CaCd2In (space group Fm-3m, #225), in the CaAg2In lattice
functional: DFT-PBEsol
remark: doubtful
mean magnitude of the group velocity on the Fermi surface: 10.47 10⁵ m/s

Ca3Mg (space group Pm-3m)
functional: PBEsol+D3(BJ)
remark: doubtful
mean magnitude of the group velocity on the Fermi surface: 2.938 10⁵ m/s

AgRuGa (space group Pmmm, #47)
functional: DFT-r2SCAN
remark: doubtful
mean magnitude of the group velocity on the Fermi surface: 5.715 10⁵ m/s

Ti2CS (space group R3m)
functional: DFT-PBEsol
mean magnitude of the group velocity on the Fermi surface: 3.276 10⁵ m/s
intraband plasma frequency ωp (isotropic average): 1.547 eV
unscreened plasma energy in the basal plane: 1.680 eV
free-carrier plasma energy in the c direction: 1.239 eV
(ρλ)_avg over directions: 73.60 10⁻¹⁶ Ω m²
resistivity–mean free path product in the basal plane: 61.21 10⁻¹⁶ Ω m²

SrCa2Ga (space group P4/mmm, #123)
functional: DFT-r2SCAN
remark: doubtful
mean magnitude of the group velocity on the Fermi surface: 4.378 10⁵ m/s

La2PdCu (space group Fm-3m, #225)
functional: r²SCAN+SOC
remark: doubtful
mean magnitude of the group velocity on the Fermi surface: 3.839 10⁵ m/s

ScInAuAl (space group Pmmm, #47)
functional: DFT-HSE06
remark: doubtful
mean magnitude of the group velocity on the Fermi surface: 8.467 10⁵ m/s

La2RuSe (space group R-3m, #166)
functional: DFT-r2SCAN
remark: doubtful
mean magnitude of the group velocity on the Fermi surface: 1.433 10⁵ m/s